Calculated properties

Compound & Symmetry & Method & Result \\
\hline
ScCuAg & P4/mmm & r2SCAN & average volume of scandium atoms by Bader partitioning 11.0 Å³; average volume of copper atoms by Bader partitioning 17.5 Å³; average volume of silver atoms by Bader partitioning 21.7 Å³ \\
orthorhombic MgNiMoO(PO4)2 & Pnma, orthorhombic & HSE06 & calculated min. direct gap 2.07 eV \\
HfNiRhSn & F-43m & r2SCAN & reflectance at a wavelength of 450 nm 46 %; reflectance at a wavelength of 550 nm 45 %; reflectance at a wavelength of 633 nm 44 %; reflectance at a wavelength of 650 nm 42 % \\
rhombohedral Mg2B & R3m, rhombohedral & r2SCAN & average partial charge on magnesium by Bader partitioning 0.60 e; average partial charge on boron by Bader partitioning -1.08 e \\